First-principles data

* SiO2 glass, one NH3 molecule, diffusion bottleneck of a single cell, in an Si9O9 ring, centered 2.48 Å from the closest atom of the guest-free glass, closest contact d(H–O) = 2.27 Å: PBE0-D3(BJ) on r2SCAN+rVV10 geometries (remark: not checked against measurements; a learned potential made the glass) percolation barrier for permeation through the glass, measured from the free gas -0.01 eV, migration barrier from the lowest-energy site to the highest saddle point on the most favorable path through the glass 0.80 eV
* porous organosilicate glass (SiCOH) with two methyl groups to three Si (modelled as Si27C18O45H54), one H2 molecule, at one cell's bottleneck, centred 1.94 Å from the nearest atom of the undisturbed glass, closest contact H to H 2.32 Å: rev-vdW-DF2 on r2SCAN+rVV10 geometries (remark: not checked against measurements; the glass is a bond-switching model; one of the path's saddles is unconfirmed, so the barrier may be too low) percolation barrier for permeation through the glass, measured from the free gas 0.01 eV, migration barrier from the lowest-energy site to the highest saddle point on the most favorable path through the glass 0.09 eV
* B/P co-doped amorphous silica (3 B and 2 P per 14 Si, Si28B6P4O75 supercell), one Ne atom, at one cell's bottleneck, in a ring of 5 Si, 1 B, 1 P and 7 O atoms, centred 2.25 Å from the nearest atom of the undisturbed glass, closest contact Ne to B 2.47 Å: PBE0-D3(BJ) on r2SCAN+rVV10 geometries (remark: not checked against measurements; the glass is a bond-switching model) percolation barrier for permeation through the glass, measured from the free gas 0.33 eV, migration barrier from the lowest-energy site to the highest saddle point on the most favorable path through the glass 0.41 eV
* amorphous Si44N62H26 (a model of SiN:H at 20 at.% H concentration), one NH3 molecule, diffusion bottleneck of a single cell, in an Si6N6 ring, centered 2.03 Å from the closest atom of the guest-free glass, closest contact d(H–N) = 1.49 Å: r2SCAN on r2SCAN+rVV10 geometries (remark: not checked against measurements; the glass is a bond-switching model; for the intact gas, which may also react with the glass; a lower path may be missing) percolation barrier for permeation through the glass, measured from the free gas 2.07 eV, migration barrier from the lowest-energy site to the highest saddle point on the most favorable path through the glass 2.58 eV
* hydrogenated amorphous silicon carbide (SiC:H) with 42% H (modelled as Si40C44H60), one CO molecule, at one cell's bottleneck, in a ring of 10 Si and 10 C atoms, centred 1.61 Å from the nearest atom of the undisturbed glass, closest contact C to H 1.85 Å: rev-vdW-DF2 on r2SCAN+rVV10 geometries (remark: not checked against measurements; the glass is a bond-switching model; for the intact gas, which may also react with the glass) percolation barrier for permeation through the glass, measured from the free gas 1.78 eV, migration barrier from the lowest-energy site to the highest saddle point on the most favorable path through the glass 2.14 eV
* amorphous SiOCN with 11% H (modelled as Si40O40N18C10H14), one HF molecule, at one cell's bottleneck, in a ring of 12 Si, 1 C, 5 N and 6 O atoms, centred 2.33 Å from the nearest atom of the undisturbed glass, closest contact H to H 1.78 Å: r2SCAN on r2SCAN+rVV10 geometries (remark: not checked against measurements; the glass is a bond-switching model; for the intact gas, which may also react with the glass; one of the path's saddles is unconfirmed, so the barrier may be too low) percolation barrier for permeation through the glass, measured from the free gas -0.07 eV, migration barrier from the lowest-energy site to the highest saddle point on the most favorable path through the glass 0.63 eV
* ZrO2 glass, one Kr atom, diffusion bottleneck of a single cell, in an Zr5O5 ring, centered 1.79 Å from the closest atom of the guest-free glass, closest contact d(Kr–O) = 2.52 Å: r2SCAN on r2SCAN+rVV10 geometries (remark: not checked against measurements; a learned potential made the glass; bonds of the glass change; a lower path may be missing) percolation barrier for permeation through the glass, measured from the free gas 5.98 eV, migration barrier from the lowest-energy site to the highest saddle point on the most favorable path through the glass 3.80 eV
* Si32P4O74 supercell representing PSG with Si/P = 8, one Ar atom, diffusion bottleneck of a single cell, in an Si9O9 ring, centered 1.56 Å from the closest atom of the guest-free glass, closest contact d(Ar–O) = 2.63 Å: r2SCAN on r2SCAN+rVV10 geometries (remark: not checked against measurements; the glass is a bond-switching model) percolation barrier for permeation through the glass, measured from the free gas 1.72 eV, migration barrier from the lowest-energy site to the highest saddle point on the most favorable path through the glass 1.80 eV
* HfSiO4 glass, one N2 molecule, limiting constriction of one cell, 3 Hf/4 Si/7 O ring, centered 1.52 Å from the closest atom of the pristine network, d_min(N–Hf) = 2.27 Å: rev-vdW-DF2 on r2SCAN+rVV10 geometries (remark: not checked against measurements; a learned potential made the glass) percolation barrier for permeation through the glass, measured from the free gas 1.90 eV, migration barrier from the lowest-energy site to the highest saddle point on the most favorable path through the glass 2.16 eV
* organosilicate glass (SiCOH) with one methyl group to each Si (modelled as Si22C22O33H66), one H2O molecule, at one cell's bottleneck, centred 1.41 Å from the nearest atom of the undisturbed glass, closest contact H to O 2.10 Å: rev-vdW-DF2 on r2SCAN+rVV10 geometries (remark: not checked against measurements; the glass is a bond-switching model) percolation barrier for permeation through the glass, measured from the free gas 0.15 eV, migration barrier from the lowest-energy site to the highest saddle point on the most favorable path through the glass 0.55 eV
* Si₂N₂O (amorphous), one He atom, at one cell's bottleneck, in a ring of 5 Si, 4 N and 1 O atoms, centred 2.1 Å from the nearest atom of the undisturbed glass, closest contact He to N 2.23 Å: PBE0-D3(BJ) on r2SCAN+rVV10 geometries (remark: not checked against measurements; a learned potential made the glass) percolation barrier for permeation through the glass, measured from the free gas 0.88 eV, migration barrier from the lowest-energy site to the highest saddle point on the most favorable path through the glass 0.86 eV
* amorphous HfO2, one Ne atom, at one cell's bottleneck, centred 1.56 Å from the nearest atom of the undisturbed glass, closest contact Ne to O 2.21 Å: r2SCAN on r2SCAN+rVV10 geometries (remark: not checked against measurements; a learned potential made the glass; bonds of the glass change; the gas only turns or shifts at the saddle) percolation barrier for permeation through the glass, measured from the free gas 2.66 eV
* Si36O75H6 model of amorphous SiO2 with a 1:6 OH-to-Si ratio, one He atom, at the bottleneck of one cell, in a ring of 7 Si and 7 O atoms, centered 1.98 Å from the nearest atom of the unperturbed glass, shortest contact He–H 2.07 Å: PBE0-D3(BJ) on r2SCAN+rVV10 geometries (remark: not checked against measurements; the glass is a bond-switching model) percolation barrier for permeation through the glass, measured from the free gas 0.31 eV, migration barrier from the lowest-energy site to the highest saddle point on the most favorable path through the glass 0.36 eV
* amorphous SiOₓ with x = 1.75 (modelled as Si40O70), one H2O molecule: PBE0-D3(BJ) on r2SCAN+rVV10 geometries (remark: not checked against measurements; the glass is a bond-switching model) median percolation barrier for permeation through 5 glass cells, each measured from the free gas 0.38 eV, median E_a for diffusion (highest transition state on the easiest route through the glass vs. the most stable site, n = 5 cells) 0.80 eV
* a-Si:H with C_H = 10 at.% (simulation cell: H12Si108), one H2 molecule, bottleneck of a single cell, Si8 ring, center 1.19 Å from nearest unperturbed host atom, min. contact H–H 1.62 Å: rev-vdW-DF2 on r2SCAN+rVV10 geometries (remark: not checked against measurements; a learned potential made the glass; for the intact gas, which may also react with the glass) percolation barrier for permeation through the glass, measured from the free gas 1.44 eV, migration barrier from the lowest-energy site to the highest saddle point on the most favorable path through the glass 1.61 eV
* hydrogenated amorphous silicon carbonitride (SiCN:H) with 39% H (modelled as Si36N22C28H54), one N2 molecule, at one cell's bottleneck, centred 1.78 Å from the nearest atom of the undisturbed glass, closest contact N to H 2.41 Å: r2SCAN on r2SCAN+rVV10 geometries (remark: not checked against measurements; the glass is a bond-switching model; the top is approximate, as no saddle converged) percolation barrier for permeation through the glass, measured from the free gas 0.34 eV, migration barrier from the lowest-energy site to the highest saddle point on the most favorable path through the glass 0.40 eV
* low-k organosilicate glass (SiCOH) with a 1:3 CH3:Si ratio (Si30C10O55H30 supercell), one Xe atom, at one supercell's bottleneck, with a closest Xe–H contact of 2.86 Å and its centre 1.46 Å from the nearest atom of the empty host: r2SCAN on r2SCAN+rVV10 geometries (remark: not checked against measurements; the glass is a bond-switching model) percolation barrier for permeation through the glass, measured from the free gas 1.35 eV, migration barrier from the lowest-energy site to the highest saddle point on the most favorable path through the glass 1.42 eV
* organosilicate glass (SiCOH) with 25% of the bridging O atoms replaced by CH2 (Si32C16O48H32 supercell), one NH3 molecule, bottleneck in one amorphous cell, ringed by 8 Si, 3 C and 5 O atoms, centred 2.3 Å from the closest atom of the unperturbed matrix, shortest contact d(H–H) = 1.88 Å: r2SCAN+rVV10 (remark: not checked against measurements; the glass is a bond-switching model) percolation barrier for permeation through the glass, measured from the free gas 0.12 eV, migration barrier from the lowest-energy site to the highest saddle point on the most favorable path through the glass 0.61 eV, change in the permeation barrier due to zero-point motion 0.08 eV
* Si46N32C26H28 model of a-SiCN:H at 21 at% H, one CH4 molecule: r2SCAN+rVV10 (remark: not checked against measurements; the glass is a bond-switching model; for the intact gas, which may also react with the glass) median percolation barrier for permeation through 5 glass cells, each measured from the free gas 2.90 eV, E_top − E_gas for permeation, ZPE included (highest point of the easiest path through the glass above the free-gas level, 5-cell median) 3.07 eV
* Si42C10O64 model of amorphous silicon oxycarbide containing 9 at.% carbon and no hydrogen, one Kr atom, diffusion bottleneck of a single cell, in an Si7O7 ring, centered 2.28 Å from the closest atom of the guest-free glass, closest contact d(Kr–O) = 2.65 Å: r2SCAN+rVV10 (remark: not checked against measurements; the glass is a bond-switching model) percolation barrier for permeation through the glass, measured from the free gas 1.59 eV, migration barrier from the lowest-energy site to the highest saddle point on the most favorable path through the glass 1.91 eV, change in the permeation barrier due to zero-point motion 0.02 eV
* amorphous Ta2O5, one He atom, at one cell's bottleneck, in a ring of 5 Ta and 5 O atoms, centred 1.8 Å from the nearest atom of the undisturbed glass, closest contact He to O 2.06 Å: r2SCAN on r2SCAN+rVV10 geometries (remark: not checked against measurements; a learned potential made the glass; the barrier is only a lower bound for its path) percolation barrier for permeation through the glass, measured from the free gas 1.16 eV, migration barrier from the lowest-energy site to the highest saddle point on the most favorable path through the glass 1.06 eV
* Si4O5N2 glass, one Ne atom: PBE0-D3(BJ) on r2SCAN+rVV10 geometries (remark: not checked against measurements; a learned potential made the glass; in some cells the top is approximate, as no saddle converged, or the barrier is only a lower bound for its path) median percolation barrier for permeation through 5 glass cells, each measured from the free gas 0.82 eV, median E_a for diffusion (highest transition state on the easiest route through the glass vs. the most stable site, n = 5 cells) 0.91 eV